Calculated properties

Task: estimate the GGA-PBEsol result for a P-for-O substitution (P_O) (4-fold site) in Ba₃MoO₆ in C2/m, No. 12 (1 in 18).
Answer: calculated widest DOS gap near the Fermi level EF 0.684 eV and calculated HOMO-LUMO gap 0.684 eV

Q: What does HSE06 hybrid DFT give for a Br-for-O substitution (Br_O) (4-fold site) in gamma-Ba₄O₉Ta₂ in P6₃/m, No. 176 (1 in 18)?
A: The calculated widest DOS gap near the Fermi level EF is 3.465 eV, the calculated HOMO-LUMO gap is 1.769 eV and the total magnetization of the cell is 1 Bohr magnetons.